DFT results

| Crystal | System | Method | Remark | H − H(separated reactants) at 298 K [kJ mol⁻¹] |
|---|---|---|---|---|
| product complex for the gas-phase ligand-exchange reaction NbF5 + AlCl3 → NbClF4 + AlCl2F | total electron spin 0 | PBE0-D3(BJ)//ωB97X-D3(BJ) | not checked against measurements | -127.3 |
| reactant complex of the gas-phase abstraction Ni(tmeda)Cl2 + H → Ni(CH3N(CH2)CH2CH2N(CH3)CH3)Cl2 + H2 | doublet; tmeda: tetramethylethylenediamine | PW6B95-D3(BJ)//ωB97X-D3(BJ) | not checked against measurements | -103.5 |
| pre-reaction complex of the gas-phase reaction MoOCl4 + SiF(OSiH3)3 → MoOCl3F + SiCl(OSiH3)3 | singlet; second reactant: a molecular model of a fluoride; surface modeled: silica | PW6B95-D3(BJ)//ωB97X-D3(BJ) | not checked against measurements | -51.6 |
| reactant complex of the gas-phase reaction Hf(MeCp)2(CH3)2 + HOSiH2OSiH2OH → Hf(OSiH2OSiH2OH)(MeCp)2(CH3) + CH4 | singlet; second reactant: a molecular model of a pair of neighbouring silanols; surface modeled: silica | ωB97M-V//ωB97X-D3(BJ) | not checked against measurements | -30.4 |
| reactant complex of the gas-phase reaction Ru(C2H5)Cp(CO) + Si(NH2)4 → RuH(NHSi(NH2)3)(C2H5)Cp(CO) | singlet; second reactant: a molecular model of an amino group; surface modeled: silicon nitride | PW6B95-D3(BJ)//ωB97X-D3(BJ) | not checked against measurements | -54.9 |
| pre-reaction complex of the gas-phase ligand exchange PtF6 + AlH3 → PtHF5 + AlH2F | on the triplet surface | ωB97M-V//ωB97X-D3(BJ) | not checked against measurements; strong spin-orbit coupling is left out | -352.9 |
| product complex for the gas-phase ligand-exchange reaction Rh(CH2CHCH2)3 + SiCl4 → Rh(CH2CHCH2)2Cl + SiCl3CH2CHCH2 | total electron spin 0 | r2SCAN-D4//ωB97X-D3(BJ) | not checked against measurements | -32.0 |
| product complex for the gas-phase ligand-exchange reaction SiH2I2 + Al(CH3)3 → SiH2ICH3 + Al(CH3)2I | total electron spin 0 | ωB97M-V//ωB97X-D3(BJ) | not checked against measurements | -130.2 |
| reactant complex of the gas-phase protolysis Co(tmeda)Cl2 + CH3OH → Co(tmeda)(CH3O)Cl + HCl | quartet; tmeda: tetramethylethylenediamine | PW6B95-D3(BJ)//ωB97X-D3(BJ) | not checked against measurements | -47.9 |
| pre-reactive complex for the protonolysis reaction TaBr5 + CH3OH → Ta(CH3O)Br4 + HBr in the gas phase | total electron spin 0 | r2SCAN-D4//ωB97X-D3(BJ) | not checked against measurements | -79.3 |
| reactant complex of the gas-phase abstraction Rh(Me-amd)(CO)2 + OH → Rh(CH3NC(CH2)NCH3)(CO)2 + H2O | doublet; Me-amd: N,N'-dimethylacetamidinate | PW6B95-D3(BJ)//ωB97X-D3(BJ) | not checked against measurements | -106.0 |
| product complex for the gas-phase ligand-exchange reaction Co(CH2CHCH2)(CO)3 + BH3 → CoH(CO)3 + BH2CH2CHCH2 | total electron spin 0 | PW6B95-D3(BJ)//ωB97X-D3(BJ) | not checked against measurements | -63.4 |
| product complex of the gas-phase ligand exchange NbCl5 + Al(N(CH3)2)3 → Nb(N(CH3)2)Cl4 + Al(N(CH3)2)2Cl | total electron spin 0 | PBE0-D3(BJ)//ωB97X-D3(BJ) | not checked against measurements | -156.7 |
| the reactant complex of the gas-phase ligand exchange Pt(CH3)2(cod) + BH3 → PtH(CH3)(cod) + BH2CH3 | singlet; cod: 1,5-cyclooctadiene | r2SCAN-D4//ωB97X-D3(BJ) | not checked against measurements | -45.0 |
| intermediate in the gas-phase ligand-exchange reaction BF3 + BCl3 → BClF2 + BCl2F | in the singlet state, with the new bonds and those yet to be cleaved | PBE0-D3(BJ)//ωB97X-D3(BJ) | not checked against measurements | 58.7 |
| the product complex of the gas-phase ligand exchange MoF6 + Al(CH3)2Cl → MoClF5 + Al(CH3)2F | singlet | PW6B95-D3(BJ)//ωB97X-D3(BJ) | not checked against measurements | -65.1 |
| intermediate in the gas-phase formation of Pt(CH3)2(NH2)2 from Pt(CH3)2 and N2H4 via oxidative addition | in the singlet state, with the new bonds and those yet to be cleaved | ωB97M-V//ωB97X-D3(BJ) | not checked against measurements | -76.0 |
| an intermediate of the gas-phase ligand exchange MoF6 + TiCl4 → MoClF5 + TiCl3F | singlet, with both the old and the new bonds | PBE0-D3(BJ)//ωB97X-D3(BJ) | not checked against measurements | 43.4 |
| post-abstraction complex for InCl3 + SiH3 → InCl2 + SiH3Cl (gas phase) | 2S+1 = 2 | PBE0-D3(BJ)//ωB97X-D3(BJ) | not checked against measurements | -122.6 |
| intermediate in the gas-phase reaction SiH3N(CH3)2 + SiHCl3 → SiH3SiCl3 + HN(CH3)2 | 2S + 1 = 1, sole reacting bonds: old Si-N, new H-N | PBE0-D3(BJ)//ωB97X-D3(BJ) | not checked against measurements | 79.2 |
| product complex of the gas-phase oxygen transfer MoO2Cl2 + CO → MoOCl2 + CO2 | total electron spin 0 | PBE0-D3(BJ)//ωB97X-D3(BJ) | not checked against measurements; spin-contaminated | 33.5 |
| intermediate in the gas-phase ligand-exchange reaction RhCl3 + BH3 → RhHCl2 + BH2Cl | in the singlet state, with the new bonds and those yet to be cleaved | PW6B95-D3(BJ)//ωB97X-D3(BJ) | not checked against measurements; a ground state's spin is unsure | -137.2 |
| reactant complex of the gas-phase reaction Si(CH3)3(N(CH3)2) + Si(OH)3(Si(OH)3) → Si(CH3)3(Si(OH)3) + Si(OH)3(N(CH3)2) | singlet; second reactant: a molecular model of an oxygen vacancy, which is an Si-Si bond; surface modeled: silica | ωB97M-V//ωB97X-D3(BJ) | not checked against measurements | -46.2 |
| reactant complex of the gas-phase abstraction Cu(iPr-amd) + Cl → Cu(CH3CH(CH2)NC(CH3)NCH(CH3)CH3) + HCl | doublet; iPr-amd: N,N'-diisopropylacetamidinate | r2SCAN-D4//ωB97X-D3(BJ) | not checked against measurements | -378.1 |